rev-vdW-DF2 gives dissociation of adsorbed CHCHCHC into adsorbed CHCHC and CH on the (101) surface of θ-CuAl2, Al/Cu-terminated a breaking C–C bond length in the transition state of 2.14 Å, a rigid-slab imaginary frequency at the first-order saddle point, given as a positive number of 355 1/cm, a net Bader charge on the adsorbate in the activated complex of -3.93 e and a ZPE correction to the forward barrier of -0.10 eV.
rev-vdW-DF2 predicts that the reaction C2H2* → 2 CH* on Si-terminated Mo3Si(110) precovered with 17.7 Si per nm² (1.35 nm² cell) (remark: the surface itself rearranges; the search may have missed a lower arrangement of the layer; the barrier may be too low, as DFT didn't follow the whole path) has a breaking C–C bond length in the transition state of 2.76 Å, a rigid-slab imaginary frequency at the first-order saddle point, given as a positive number of 158 1/cm, a net Bader charge on the adsorbate in the activated complex of -3.07 e and a ZPE correction to the forward barrier of -0.10 eV.